Simulation summary

A sheet of Sb2S3 (Pnma) (1 layer) was studied in HSE06@PBE (remark: doubtful: the step to a band edge, which was taken from another method's bands, may not hold here), where its electron affinity equals 3.96 eV.
A sheet of GeBi2Te4 (R-3m) (2 layers) was studied in r2SCAN+rVV10, where its electron affinity equals 4.18 eV.
Within DFT (PBEsol), Cd6S4TeSe (Cm) (remark: doubtful: the cell and its end members may not have kept one structure) is found to have an energy of mixing from Cd3S2Te and Cd3S2Se in the C2/m structure of 4.815 meV/atom.
A neutral H interstitial in Na5Cl4Br (R-3m) (30-atom cell) was studied in DFT (PBEsol) (remark: doubtful), where its largest spin moment on one atom equals 0.206 μB.
The (001) facet of rock-salt scandium mononitride (Fm-3m, no. 225) (20.3 Å film) was studied in r2SCAN meta-GGA, where its electron affinity equals 3.39 eV.
The (0001) facet of trigonal TaGeSi (P3_212, no. 153) (6.6 Å film) was studied in DFT (PBEsol), where its mean distance to the nearest neighbour equals 2.619 Å, its distance between the film's outermost nuclei equals 4.765 Å and its shortest distance between two atoms equals 2.535 Å.
Within MACE-MPA-0 (machine-learned potential), the (11-20) surface of BaSrCuO2Br (R3m) (4.1 Å film) is found to have a surface energy of 0.44 J/m2.
The neutral point defect V_O (10-fold site) in tetragonal Hf3ZrO8 (P-42m, no. 111) (24-atom cell) was studied in DFT (PBEsol), where its mean outward shift of the defect site's first shell of neighbours equals -0.042 Å and its largest shift of a host atom equals 0.102 Å.
The (10-10) facet of hexagonal WN (tungsten mononitride) (P6_3mc, no. 186) (5.0 Å film) was studied in DFT (PBE), where its work function equals 4.93 eV. As measured, WN (phase not stated) has a work function of 5 eV (capacitor top electrode material).
The point defect Ge_Al in wurtzite aluminum arsenide (25% Ge) was studied in r2SCAN meta-GGA, where its lattice constant a equals 4.071 Å, its lattice constant c equals 6.519 Å, its mean distance from the doped site to its 4 nearest neighbours equals 2.481 Å and its change in volume per atom equals 2.266 %.
A two-dimensional crystal of tetragonal RuPd4AlI2 (I4/mmm, no. 139) (2 layers) was studied in DFT-LDA, where its work function equals 4.95 eV.
Within r2SCAN+rVV10, the (100) facet of tetragonal WGe2 (tungsten digermanide) (I4/mmm, no. 139) (5.0 Å film) (remark: doubtful) is found to have a density of states within about 0.2 eV of the Fermi level of 0.488 states/eV per atom.
Within DFT (PBEsol), the (100) surface of TaAsP (C2/m) (4.0 Å film) is found to have a surface energy of 1.34 J/m2.
Within HSE06@PBE, trigonal GaAlN2 (P3m1, no. 156) is found to have a calculated band gap of 4.20 eV.
Within WC, monoclinic BaCa2F6 (C2/m, no. 12) is found to have a calculated band gap of 6.73 eV.
The (100) surface of SiGe (C2/c) (9.6 Å film, hydrogen-capped) was studied in DFT (PBEsol), where its calculated band gap equals 1.01 eV. Experimentally, Si0.5Ge0.5 (alloy, amorphous) has an optical gap of 1.43 eV (film, hydrogenated a-Si,Ge:H, about 50 at.% Ge, magnetron sputtered, Tauc plot).
Within MACE-MPA-0 (machine-learned potential), the (100) facet of tetragonal HfCoNiSi2 (I-4m2, no. 119) (5.6 Å film) is found to have a surface energy of 2.20 J/m2.
Within DFT (PBE), orthorhombic TiNiGe (Pnma, no. 62) is found to have a volume of 14.1 Å³/atom.
Within HSE06 hybrid DFT, a two-dimensional crystal of monoclinic AuAsP2Se7 (C2, no. 5) (2 layers) is found to have a calculated smallest direct gap of 0.635 eV.
The (010) facet of aragonite-type strontium carbonate (10.3 Å film) was studied in DFT-LDA (remark: doubtful: it includes the strain energy of another functional's geometry), where its surface energy equals 0.89 J/m2.
Within RPBE, the (001) facet of orthorhombic SrMgO2 (Pnma, no. 62) (17.1 Å film) (remark: doubtful: it includes the strain energy of another functional's geometry) is found to have a surface energy of 0.92 J/m2.
Within DFT-LDA, the (100) facet of pyrite-type palladium diselenide (6.2 Å film) is found to have a mean distance to the nearest neighbour of 2.452 Å, a distance between the film's outermost nuclei of 4.587 Å and a shortest distance between two atoms of 2.432 Å.
Within DFT (PBEsol), the (110) surface of zinc-blende InSb (F-43m) (14.1 Å film) (remark: doubtful: it includes the strain energy of another functional's geometry) is found to have a surface energy of 0.43 J/m2.
Within MACE-MPA-0 (machine-learned potential), Ti3GeO8 (Immm) is found to have a volume of 10.4 Å³/atom.